Computed values

At the GGA-PBEsol level, a 2D sheet of ordered Mo0.25W0.75Te2 shows a mean NN distance of 2.705 Å, a thickness between the outermost atoms of 3.615 Å, an a-axis lattice constant of 6.978 Å and an average distance from the Te site to its 3 nearest neighbors of 2.706 Å.
At the r²SCAN level, Ag5CuSn2 (Pmm2, #25) (under uniaxial strain of +1.5% in the [100] direction) shows an atomic volume of 18.1 Å³/atom.
According to HSE, a 2D sheet of indium(II) selenide has a calculated E_gap of 2.48 eV.
According to GGA-PBE, ScRe6Ge6 (P6/mmm, #191) (lattice fixed to that of ScMn6Ge6) has a mean NN distance of 2.519 Å and an average distance from the Re site to its 10 nearest neighbors of 2.565 Å.